DFT results

cubic gallium arsenide, Ti incorporated on the Ga sublattice (Ti_Ga), charge -1, spin 1, about Td symmetry, nucleus: As with 3 Ga at 2.42 to 2.43 Å and 1 Ti at 2.54 Å, 2.54 Å from the atom with the most spin, mean of 4 alike by HSE06 (remark: the isotropic part lacks core polarization; in a test radical the isotropic part was over 25% off the all-electron value) => isotropic ⁷⁵As hyperfine coupling a -45.9 MHz, axial ⁷⁵As hyperfine coupling b (A∥ = a + 2b) -1.59 MHz